With optB88-vdW, we obtain for monoclinic PtSeSO<sub>8</sub> (space group Cm) (remark: doubtful) a directionally averaged hole effective mass (harmonic mean) of 4.075 m0.
Calculations on orthorhombic MgSnAsP (space group I2<sub>1</sub>2<sub>1</sub>2<sub>1</sub>) with DFT-PBEsol yield a directionally averaged hole effective mass (harmonic mean) of 0.196 m0, a Hill-averaged shear modulus G<sub>H</sub> of 23.53 GPa, a Young's modulus (Voigt–Reuss–Hill average) of 61.82 GPa, a polycrystalline Poisson's ratio ν (Hill average) of 0.313 and a speed of sound (longitudinal, polycrystalline) of 4.677 km s⁻¹.
Calculations on monoclinic La<sub>3</sub>YPd<sub>4</sub>O<sub>10</sub> (space group Pm) with DFT (r2SCAN) (remark: doubtful) yield a directionally averaged hole effective mass (harmonic mean) of 4.310 m0.
Calculations on trigonal In<sub>3</sub>GaAl<sub>2</sub>As<sub>6</sub> (space group P3m1) with DFT (r2SCAN) yield a directionally averaged hole effective mass (harmonic mean) of 0.158 m0.
With AK13, we obtain for trigonal BaInSb (space group P3m1) a directionally averaged hole effective mass (harmonic mean) of 1.178 m0.
With rVV10, we obtain for monoclinic ScBr<sub>2</sub>I (space group C2/m) a directionally averaged hole effective mass (harmonic mean) of 0.663 m0, a Hill-averaged shear modulus G<sub>H</sub> of 8.14 GPa, a Young's modulus (Voigt–Reuss–Hill average) of 21.21 GPa and a polycrystalline Poisson's ratio ν (Hill average) of 0.303.
With TASK, we obtain for monoclinic CsRbPb<sub>2</sub>F<sub>6</sub> (space group Pm) (remark: doubtful) a directionally averaged hole effective mass (harmonic mean) of 1.480 m0.
Calculations on tetragonal Th<sub>4</sub>N<sub>4</sub>Br<sub>3</sub>Cl (space group I4mm) with DFT (r2SCAN) yield a directionally averaged hole effective mass (harmonic mean) of 1.046 m0, a highest Γ-point phonon frequency of the simulation cell of 670.9 cm-1 and a mixing enthalpy with respect to P4/nmm ThNCl and P4/nmm ThNBr of 6.617 meV atom⁻¹.
With DFT (LDA), we obtain for cubic LiZrIrGe (space group F-43m) a directionally averaged hole effective mass (harmonic mean) of 0.630 m0.
With r2SCAN+D3(BJ)-ATM, we obtain for Mg3Cd2ZnS6 (space group P3m1) a directionally averaged hole effective mass (harmonic mean) of 0.654 m0.
With DFT (r2SCAN), we obtain for rhombohedral ScAl<sub>2</sub>Ga<sub>2</sub>N<sub>5</sub> (space group R3m) a directionally averaged hole effective mass (harmonic mean) of 0.739 m0.
Calculations on InAl4N5 (space group Imm2) with DFT (r2SCAN) (remark: doubtful) yield a directionally averaged hole effective mass (harmonic mean) of 1.104 m0.
With DFT (r2SCAN), we obtain for monoclinic NaZrO<sub>3</sub> (space group C2/m) (remark: doubtful) a directionally averaged hole effective mass (harmonic mean) of 6.478 m0.
With r2SCAN+D3(BJ), we obtain for tetragonal MgSc<sub>2</sub>GeN<sub>4</sub> (space group I-42m) a directionally averaged hole effective mass (harmonic mean) of 3.924 m0.
With DFT (r2SCAN), we obtain for BaSrTe2O6 (space group R-3) a directionally averaged hole effective mass (harmonic mean) of 2.247 m0.
With DFT-PBEsol, we obtain for tetragonal PbSi<sub>5</sub>C<sub>6</sub> (space group P-4m2) (remark: doubtful) a directionally averaged hole effective mass (harmonic mean) of 0.799 m0.